First-principles data

When Y4Ru2Pd [R-3m] is calculated with DFT-r2SCAN, the imaginary part of the interband dielectric function at 0.5 eV is 54, the imaginary part of the interband dielectric function at 0.75 eV is 51, the imaginary part of the interband dielectric function at 1 eV is 35, the imaginary part of the interband dielectric function at 1.25 eV is 30, the imaginary part of the interband dielectric function at 1.5 eV is 33 and the imaginary part of the interband dielectric function at 2 eV is 18.